Computed values

We ran DFT-PBEsol on Pb$_{3}$Si$_{5}$ (Pmm2, no. 25) and found that its minimum optical phonon frequency ω$_{min}$ at the Γ point (imaginary modes negative) is 12.96 1/cm.

When Pb$_{2}$SnTiO$_{6}$ (P4mm, no. 99) is calculated with SevenNet-l3i5 (machine-learned potential), the minimum optical phonon frequency ω$_{min}$ at the Γ point (imaginary modes negative) is 18.26 1/cm.